Calculated properties

| formula | symmetry | case | theory | result |
|---|---|---|---|---|
| monoclinic PmPr₂Cs₃S₆ | C2/m, No. 12 | H in an interstitial position, under the most favorable growth conditions for the defect | r2SCAN+rVV10 with HSE06 band edges | defect formation energy ΔHD,q (q = +1, EF = EV) -0.20 eV; defect formation energy ΔHD,q (q = -1, EF = EV) 3.94 eV |
| triclinic C₂₂H₂₄Eu₂O₁₆ | P1̄, No. 2 | - | r2SCAN+rVV10 | exfoliation energy per unit area 22.8 meV/Å²; energy per atom required to isolate a layer from the bulk 24 meV atom⁻¹; E_exf (unrelaxed layer) 36.3 meV/Å²; monolayer IP 6.42 eV |
| (001) orthorhombic CuYBaTe₃ surface | Cmcm, No. 63 | a half-occupied layer of BaCuTe termination above Te, from the bulk band edges | r2SCAN+rVV10 | EA 3.6 eV |
| (100) tetragonal Al₄PtIr₃La₂ surface | P4̄m2, No. 115 | LaIrPtAl₂ termination above LaIr₂Al₂ | r2SCAN | electron work function 3.9 eV |
| monoclinic barium hexathiohypodiphosphate (Ba₂P₂S₆) | P2₁/c, No. 14 | (010) face, a half-occupied layer of S termination above a half-occupied layer of S and P | r2SCAN+rVV10 | specific surface energy 0.5 J/m^2 |
| (110) orthorhombic CsOH·2H₂O surface | Pca2₁, No. 29 | 2 H (out of OH₂) termination above O₂H₂ (out of O₂H₄), a half-occupied layer of H, 2 H (out of O₂H₄), O (out of OH₂) and OH, from the bulk band edges | r2SCAN | ionization potential 6.0 eV |
| (101) alpha-titanium monoxide surface | - | TiO termination above TiO | r2SCAN | specific surface energy 1.4 J/m^2 |
| orthorhombic Cu₂SiS₃ | Cmc2₁, No. 36 | substitutional Mg on the Cu site | r2SCAN with HSE06 band edges | number of unpaired electrons in the +1 charge state 0.00; number of unpaired electrons in the 0 charge state 1 |